{"compound": "LiAgTa2O6", "space_group": "R-3", "system": "2 + 2 superlattice", "method": "MACE-MPA-0 (machine-learned potential)", "isotropic shear modulus μ (Hill approximation) [GPa]": 81.75, "VRH-averaged elastic modulus E [GPa]": 206.7, "Poisson's ratio (Voigt–Reuss–Hill average)": 0.264, "polycrystalline longitudinal elastic wave velocity vl [km/s]": 5.626, "isotropic aggregate VS [km/s]": 3.185, "elastic Debye temperature θD [K]": 463.2}
{"compound": "Cd3HgSeSTe2", "space_group": "P3m1", "system": "1 + 1 superlattice", "method": "PET-MAD-S 1.6 (machine-learned potential)", "isotropic shear modulus μ (Hill approximation) [GPa]": 11.05, "VRH-averaged elastic modulus E [GPa]": 30.58, "C11 [GPa]": 60.55, "C12 [GPa]": 36.79, "C13 [GPa]": 31.42, "C33 [GPa]": 73.94}
{"compound": "MgVAsP", "space_group": "P-6m2", "system": "2 + 2 superlattice", "method": "PET-OMat-S (machine-learned potential)", "isotropic shear modulus μ (Hill approximation) [GPa]": 38.67, "VRH-averaged elastic modulus E [GPa]": 101.3, "ω_max(Γ) of the simulation cell [cm^-1]": 363.6, "Poisson's ratio (Voigt–Reuss–Hill average)": 0.309, "polycrystalline longitudinal elastic wave velocity vl [km/s]": 5.628, "isotropic aggregate VS [km/s]": 2.958}
{"compound": "Fe2CoNiB4", "space_group": "Pmc2_1", "system": "2 + 2 superlattice", "method": "PET-OMat-S (machine-learned potential)", "isotropic shear modulus μ (Hill approximation) [GPa]": 144.1, "VRH-averaged elastic modulus E [GPa]": 366.9}